Computed values

## Y4Ge2N (I4/mmm)
PBEsol results
calculated band gap: 0.0 eV